PBEsol+SOC run on ScGd₃O (Pm3̄m), (001)-plane biaxial strain: +2.4% (remark: not the ground state) finished: net spin moment = 4.30 μB per atom
PBEsol run on ordered Ti₀.₇₅Zr₀.₂₅ (Cmmm), at the lattice parameters of Sc₃Zr finished: net spin moment = 0.00 μB per atom
PBEsol run on In₃RhPd₅Gd₃ (Imm2) finished: net spin moment = 1.79 μB per atom
HISS run on MoVS₂Se₂ (P6̄m2) finished: net spin moment = 0.17 μB per atom
r2SCAN run on Mo₂VTiO₆ (R3), (0001)-plane biaxial strain: +2.4% (remark: doubtful: the cells may be in different spin or electronic states, so their differences needn't come from the stated change) finished: net spin moment = 0.52 μB per atom
LDA run on FeSr₂O₃ (Immm) finished: net spin moment = 0.43 μB per atom
mBEEF run on BiOsBa₂O₆ (R3̄), at 1.5 gigapascals (remark: not the ground state) finished: net spin moment = 0.30 μB per atom
LDA run on MnAg2AuS4 (I-42m), +0.5% biaxial strain in the (001) plane finished: net spin moment = 0.25 μB per atom
PBEsol run on FePd₇ (Fm3̄m) finished: net spin moment = 0.71 μB per atom
PBEsol run on VCo2 (Immm), on the lattice of WCo2 finished: net spin moment = 0.53 μB per atom
mBEEF run on rhombohedral lanthanum ferrite (R3̄c), at 7.5 gigapascals finished: net spin moment = 0.92 μB per atom; vs expt.: LaFeO3 (orthorhombic perovskite, Pnma) at ambient pressure: saturation moment per atom = 0.0088 μB (single crystal, in a saturating field, weak ferromagnetic moment of canted antiferromagnet)
r²SCAN+rVV10 run on CuLi₃Ni₈ (P3̄m1) finished: net spin moment = 0.38 μB per atom
LDA run on CrCo2In (Fm-3m) finished: net spin moment = 0.77 μB per atom; vs expt.: saturation moment per atom = 0.295 μB (L2_1, 5 K)
PBEsol run on NiMg₂O₃ (Immm), under uniaxial strain of -1.5% in the [100] direction finished: net spin moment = 0.00 μB per atom
r²SCAN+rVV10 run on Cr₄MnCaSe₈ (F4̄3m), under uniaxial strain of +1% in the [111] direction finished: net spin moment = 1.21 μB per atom
PBEsol+SOC run on BaFe2Sb2 (I4/mmm) (remark: not the ground state) finished: net spin moment = 0.85 μB per atom
PBEsol run on GaIrRuV (F4̄3m) finished: net spin moment = 0.24 μB per atom
LDA run on Fe2CoPd3 (P2/m) finished: net spin moment = 1.43 μB per atom
LDA (VWN) run on RhAu (P4/mmm) finished: net spin moment = 0.00 μB per atom
LDA run on MnPdLaGe₂ (I4̄m2) finished: net spin moment = 0.73 μB per atom
r²SCAN+rVV10 run on PdCo₂Mn (P4mm), at 9 gigapascals finished: net spin moment = 1.92 μB per atom
optB88-vdW run on In₂AgAuCo (P3m1) finished: net spin moment = 0.20 μB per atom
MS2 run on ScMnNiPt (F-43m) finished: net spin moment = 1.28 μB per atom
HSE06 run on potassium hexafluoroiridate(V) (KIrF₆) (R3̄m) finished: net spin moment = 0.25 μB per atom
r²SCAN+rVV10 run on L21 SnCo₂Mn, under uniaxial strain of -3% in the [110] direction finished: net spin moment = 1.29 μB per atom; vs expt.: unstrained SnCo2Mn (Fm-3m): saturation moment per atom = 1.24 μB (low temperature compared to Tc, SQUID magnetometry)
PBEsol+SOC run on ErPtBi (F-43m), on the lattice of ErPtSb finished: net spin moment = 0.86 μB per atom
HSE12s run on Co₂RuW (I4̄m2) finished: net spin moment = 1.09 μB per atom
r²SCAN+SOC run on VSc₃O₄Cl₄ (Fmm2) finished: net spin moment = 0.17 μB per atom
HLE17 run on Cd₃MnSe₄ (P4̄2m) finished: net spin moment = 0.00 μB per atom
PBEsol run on Pd₅Mn (P6̄2m), under +2.25% shear between [11̄00] and [112̄0] (remark: not the ground state) finished: net spin moment = 0.83 μB per atom
PBEsol run on GaInCr₂O₆ (Pm) finished: net spin moment = 0.60 μB per atom
AM05+U+SOC run on GaGd₃O₆ (R3) finished: net spin moment = 2.09 μB per atom